Calculated properties

formula	symmetry	functional	lattice constant a [Å]	lattice constant b [Å]	lattice constant c [Å]	density [g/cm³]	mean distance to the nearest neighbour [Å]	β of the conventional cell [°]	experiment
LiNbO3	P21/c	GGA-PBEsol	6.193	8.187	9.416	4.114	1.903	90.12	LiNbO3 (point group 3m, R3c): density 4.7 g/cm³ (single crystal)